trigonal SnSi5 (P3m1) was studied in GGA-PBE, where its V/N equals 23 Å^3/atom.
Within SevenNet-0 (machine-learned potential), In2GaAlO6 (Cm) is found to have a V/N of 12 Å^3/atom.
Within PET-MAD-S 1.6 (machine-learned potential), Mg5S4Se (R3m) (remark: without LO-TO splitting) is found to have an ω_max(Γ) of 410 cm^-1.
monoclinic ScAlO3 (C2/m) was studied in GGA-PBE (remark: doubtful), where its average electron effective mass equals 1.45 m₀.
As measured, unstrained GaAs (F-43m) has a longitudinal speed of sound of 5.15 km/s (acoustic velocity for backward Brillouin scattering) and a transverse speed of sound of 3.35 km/s (single crystal, 300 K, piezoelectrically active shear mode). As measured, unstrained GaAs (zincblende, F-43m) has a Debye temperature of 344 K (300 K). GaAs (Fm-3m) (on the lattice of InAs) was studied in PET-MAD-S 1.6 (machine-learned potential), where its polycrystalline longitudinal sound velocity equals 3.035 km/s, its transverse acoustic velocity v_T in polycrystalline form equals 1.826 km/s and its elastic Debye temperature θ_D equals 211.4 K.
trigonal MgZnSSe (P3m1) (+2.4% biaxial strain in the (0001) plane, other dimensions held) was studied in MACE-MPA-0 (machine-learned potential), where its ΔE vs. the undeformed cell equals 10.67 meV/atom and its average in-plane stress (tensile positive) equals 2.872 GPa.
hexagonal Ir2GaAs (P-6m2) was studied in GGA-PBEsol, where its calculated E_g equals 0.0 eV.
Within GGA-PBE, cristobalite-type BPO4 (remark: without LO-TO splitting) is found to have an ω_max(Γ) of 1090 cm^-1.